DFT results

InGaZnO₄ in the amorphous state, Zn atom (bonded to 4 O; 3.93 Å from the defect) at interstitial H (charge -1; as H on metal; nearest metals Ga at 1.6 Å, Zn at 2.9 Å, Ga at 3.2 Å, In at 3.2 Å and Ga at 3.3 Å) by LAK on r2SCAN geometries (remark: such values missed their lab check; a learned potential made the glass; usually not the lowest form at this charge) -> quadrupole coupling C_Q of ⁶⁷Zn 16.3 MHz